Computed values

## m-HfO₂, In_Hf-Cuᵢ associate, charge -1, spin 1/2, about C1 symmetry, nucleus: Hf with 7 O at 2.08 to 2.30 Å and 1 Cu at 2.58 Å, 2.58 Å from the atom with the most spin
HSE06 results
remark: hardly checked against measurements for such a metal; this charge is never the stable one; the orbital term is left out, and may be large; the isotropic part lacks core polarization
¹⁷⁷Hf HFC principal value Aii (lowest in magnitude): 21.9 MHz
intermediate-magnitude principal value of the ¹⁷⁷Hf hyperfine tensor: 25.6 MHz
largest-magnitude principal value of the ¹⁷⁷Hf hyperfine tensor: 49.8 MHz